formula, symmetry, case, functional, result
ZrPtGe (110), F-43m, thickness t = 8.7 Å, PBEsol, specific surface energy 2.11 J m-2
LaB2O4Br, P-1, -, MACE-MPA-0 (machine-learned potential), bulk modulus K 66 GPa
YScAl2N4, P2/m, "Si substitutional on Al (site 1 of 2), 1-in-8 replacement", LDA, substitution energy E_sub 1.89 eV
In2AsP (11-20), P3m1, thickness t = 8.4 Å, r2SCAN, mean distance to the closest neighbouring atom 2.549 Å; geometric slab thickness excluding atomic radii 7.006 Å; shortest interatomic distance 2.498 Å